## gas-phase dissociative electron attachment e⁻ + Mg(OH)(dmap) → Mg(OH) + dmap⁻, dmap: 1-dimethylamino-2-propoxo
PBE0-D3(BJ)//ωB97X-D3(BJ) results
remark: not checked against measurements
thermochemical threshold at 0 K: 2.93 eV

## WC (P$\bar{6}$m2, no. 187), Os substitutional on W (OsW)
r2SCAN results
net Bader charge of osmium: 0.61 e
Os site moment, m(Os): 0 Bohr magnetons
V$_{rel}$: -1.4 Å³
closest Os-C contact: 2.19 Å
closest Os-W contact: 2.84 Å

## W(110) (clean surface), C atom (in C2H6Al; bonded to 3 H and Al, and to W of the surface) of the adsorbed product of the step AlHMe2 → AlMe2* + H*, coverage 0.88 per nm²
RPBE ΔSCF on r2SCAN+rVV10 geometries results
remark: not checked against measurements; the product may have lower forms
core-level C 1s binding-energy shift (relative to C bonded to 3 H and Al in gaseous AlHMe2, after adding the adsorbate-free surface's work function): -1.52 eV

## the reaction HI* → H* + I* on Mo(110) precovered with 1.7 PhEt per nm², 1.75 nm² cell, PhEt: ethylbenzene
optB88-vdW//rev-vdW-DF2 results
remark: not checked against measurements; the search may have missed a lower arrangement of the layer
reaction energy at infinite separation of the adsorbed species: -2.52 eV

## Si–N bond cleavage by aqueous HF$_2$⁻ in the silicon nitride cluster model Si(OH)$_3$-NHSiH$_3$, 2 further explicit waters, etchant at 1 mol/L, associative path
LC-ωPBE-D3(BJ)/SMD//B3LYP-D4 results
remark: this method missed its lab check; ωB97M-V's Si-N barriers are far below those from measured etch rates
Gibbs energy of activation at 25 °C taken as the largest increase from the reactants or any preceding minimum: 52.6 kJ/mol
log10 of the per-bond transition state theory rate in s⁻¹ at 25 °C in 1 M etchant: 3.6

## gaseous Zn(vinyl)2, name: divinylzinc
G0W0@ωB97X-D3(BJ)//ωB97X-D3(BJ) results
remark: not checked against measurements
E$_B$ of occupied level 2 (numbered from the HOMO, degenerate levels grouped): 10.1 eV
E$_B$ of occupied level 3 (numbered from the HOMO, degenerate levels grouped): 11.3 eV
E$_B$ of occupied level 4 (numbered from the HOMO, degenerate levels grouped): 13.7 eV
E$_B$ of occupied level 5 (numbered from the HOMO, degenerate levels grouped): 13.8 eV
E$_B$ of occupied level 6 (numbered from the HOMO, degenerate levels grouped): 15.2 eV
E$_B$ of occupied level 7 (numbered from the HOMO, degenerate levels grouped): 15.3 eV

## freestanding ZrO$_2$ membrane with (100) faces and 6 cation layers, derived from the polar oIII polymorph (Pca2_1), polar axis c, 1×2 cell, bare, doped with 2 Ga for Zr and 1 O vacancy per 51 Å² cell, dopants in the outermost cation layer
r2SCAN+rVV10 results
remark: this method missed its lab check; the doped film is only metastable; the doped film is only metastable with the dopants in the middle
E$_{seg}$(Ga) vs. slab center, negative means segregation is favored: -1.139 eV per Ga

## shorted metal/ferroelectric/metal capacitor with a tetragonal BaTiO$_3$ (001) film (space group P4mm) between a SrO-ended SrRuO$_3$(001) bottom contact and an Ag(001) top contact, 17 cation planes thick, ending in TiO2, cubic perovskite SrRuO3 and fcc Ag strained to fit the film, abrupt single-domain model, polarized away from the top interface, planes counted from the interface that the polarization points away from
r2SCAN+rVV10 results
remark: not checked against measurements
average cation Bader charge in cation layer 13: 2.28 e
average cation Bader charge in cation layer 14: 1.56 e
average cation Bader charge in cation layer 15: 2.29 e
average cation Bader charge in cation layer 16: 1.56 e
average cation Bader charge in cation layer 17: 2.28 e